## CaScCuSe3 [P21/m]
DFT (LDA) results
remark: doubtful: it includes the strain energy of another functional's geometry
heat of formation: -1.46 eV per atom

## BaSrCoGe [Pm], superlattice period 1 + 1
DFT-r2SCAN results
heat of formation: -0.17 eV per atom

## Sr2AgHgBi2 [P3m1], superlattice period 1 + 1
optB88-vdW results
remark: doubtful: it includes the strain energy of another functional's geometry
heat of formation: -0.60 eV per atom

## davemaoite (CaSiO3) [Pm-3m]
DFT (LDA) results
remark: doubtful: it includes the strain energy of another functional's geometry
heat of formation: -3.31 eV per atom
lab value: CaSiO3 (β (wollastonite), P-1): formation enthalpy -378.6 kcal/mol (298 K)

## YLuTa2N4 [P-3m1], superlattice period 1 + 1
DFT-HSE06 results
remark: doubtful: it includes the strain energy of another functional's geometry
heat of formation: -1.62 eV per atom

## PtRhCo8 [P21/m], superlattice period 2 + 2
DFT-r2SCAN results
remark: doubtful: it includes the strain energy of another functional's geometry
heat of formation: -0.02 eV per atom

## MgCuAgSnTe4 [P222], 1 + 1 superlattice
DFT-PBEsol results
heat of formation: -0.25 eV per atom

## ordered Hf0.5Zr0.5Ge [Pmc21], superlattice period 2 + 2
optB88-vdW results
remark: doubtful: it includes the strain energy of another functional's geometry
heat of formation: -0.65 eV per atom